First-principles data

Calculations on InAlO₃ (indium aluminum oxide) (space group C2/m, monoclinic) with HSE yield a calculated E_gap of 4.34 eV.

With r²SCAN, we obtain for CsPt₅₀ intermetallic (space group I4/m, tetragonal) a mean atomic volume of 15.6 Å³/atom.

With HSE, we obtain for langasite-type Sr₃Ga₃TaSi₂O₁₄ an electronic dielectric constant of 3.09, a frequency of the lowest Γ-point optical mode of 61 cm^-1 and a top of the phonon spectrum at Γ with the LO–TO correction applied of 1043 cm^-1.

Calculations on Li₂SrBr₄ (lithium strontium bromide) (space group P1̄, triclinic) with r²SCAN yield an E_form of -2.01 eV per atom.

Calculations on Ag₅Pb₃Zn₈In(AsO₄)₁₂ (space group C2, monoclinic) with HSE yield a calculated energy gap including spin-orbit interaction of 1.25 eV.

Calculations on Mg₂₀PdZr₉O₄₀ (magnesium palladium zirconium oxide) (space group C2/m, monoclinic) with PBE0 yield an E_form of -2.94 eV per atom.

With r²SCAN, we obtain for Ni₆Ru₂Al₇Si₂ (nickel ruthenium aluminum silicide) (space group P3̄1m, trigonal) a bulk modulus B of 184 GPa.

With derived from HSE06, and from the study of doping limits (r2SCAN, against HSE06's band edges), we obtain for Zn2TaN3 (space group Cmc21) a Fermi energy range ΔEF between the two doping limits of 1.95 eV.

With r2SCAN+U, we obtain for pyrochlore Ca₂Sb₂O₇ a G of 105 GPa and a modulus of elasticity of 259 GPa.

With r²SCAN, we obtain for Ti4NbC4N (space group I4/m) an E_form of -1.12 eV per atom.

With r²SCAN, we obtain for Mn3Zn3B (space group Fd-3m) an E_form of -0.12 eV per atom.

Calculations on Pd₃Cu₂ intermetallic (space group P4/mmm, tetragonal) with r²SCAN (remark: the magnetic order is undecided) yield a maximum atomic magnetic moment μ_max of 0.19 μ_B, a μ0M of 0.05 T, an abs(P(EF)) of 33 % and an energy gain of the FM state over the most stable alternative spin configuration of 0.0 meV per magnetic atom.

With r²SCAN, we obtain for Ni₅Cu₁₀C₂ (nickel copper carbide) (space group P3̄m1, trigonal) (remark: the magnetic order is undecided) a maximum atomic magnetic moment μ_max of 0.81 μ_B, a μ0M of 0.06 T, an abs(P(EF)) of 11 % and an energy gain of the FM state over the most stable alternative spin configuration of 0.0 meV per magnetic atom.

With r2SCAN+U, we obtain for ordered Ba₁.₇₅Sr₀.₂₅CoSbO₆ (space group Amm2, orthorhombic) a mean atomic volume of 13.7 Å³/atom.

With r²SCAN, we obtain for a neutral Fe vacancy in MgFe2Ir4Be (space group I41/amd) a vacancy-induced change in total magnetic moment of -5.51 μ_B.

Calculations on GdO₂ (gadolinium oxide) (space group C2/m, monoclinic) with r2SCAN+rVV10 yield a calculated E_gap of 3.91 eV.

With r2SCAN+rVV10, we obtain for CaBi₂O₆ (calcium bismuth oxide) (space group P3̄1m, trigonal) a G of 45 GPa and a modulus of elasticity of 116 GPa.

With derived from HSE06, and from the study of self-trapping (r2SCAN, with the carrier's self-interaction removed), with any spin-orbit correction, we obtain for NaSrPaZrO₆ (space group P1̄, triclinic) a calculated Eg (incl. any SOC shift) − small electron polaron level depth of 3.19 eV.

Calculations on the (110) surface of Sr2LuNbO6 (space group P21/c) with r²SCAN yield a surface energy per unit area of 1.21 J m-2.

Calculations on HgSCl (space group P3̄m1, trigonal) with HSE yield a calculated minimum direct energy gap of 1.54 eV.

Calculations on Ho₃BiS₆ (holmium bismuth sulfide) (space group Ia3̄, cubic) with r²SCAN yield a bulk modulus B of 69 GPa.

Calculations on Ba₈Zr₃Ta₄O₂₄ (barium zirconium tantalum oxide) (space group Cmmm, orthorhombic) with HSE yield a calculated E_gap of 4.09 eV.

Calculations on OsSbS (space group Fdd2, orthorhombic) with r2SCAN+rVV10 yield a G of 107 GPa and a modulus of elasticity of 264 GPa.

With r²SCAN, we obtain for SrLaAlTiO₆ (space group P4mm, tetragonal) a mean atomic volume of 11.4 Å³/atom.

Calculations on the (321) surface plane of Sc₂Os intermetallic (space group I4/mcm, tetragonal) with r²SCAN yield a surface energy per unit area of 1.59 J m-2.

Calculations on Mn₂(TeO₃)₃ (space group P2₁2₁2₁, orthorhombic) with r²SCAN yield a net spin moment of 0.57 Bohr magnetons per atom.

With r²SCAN, we obtain for PbSnO₃ (lead tin oxide) (space group Imma, orthorhombic) a net spin moment of 0.00 Bohr magnetons per atom.

Calculations on Ag2MgNb2O4F6 (space group P21/c) with r2SCAN+rVV10 yield an E_form of -2.73 eV per atom.

With HSE06+TS (on r2SCAN+U+rVV10's structures), we obtain for Mn₇(As₃O₆)₂(OH)₈ (space group R3̄, rhombohedral) (scheme: MBD-FI, parts: layers) an interlayer binding energy at the HSE06+TS level of 12.5 meV/Å².

Calculations on Ba₁₆O₁₅(O₂) (space group I4/mmm, tetragonal) (without spin polarization) with r²SCAN yield a crystal density of 5.92 g/cm3 and a cohesive energy of 5.14 eV per atom.

Calculations on TaS2Cl2 (space group C2/m) with r²SCAN yield an E_form of -1.19 eV per atom.

With r²SCAN, we obtain for ThPa₂C₂O₃ (space group R3m, rhombohedral) a mean atomic volume of 14.9 Å³/atom.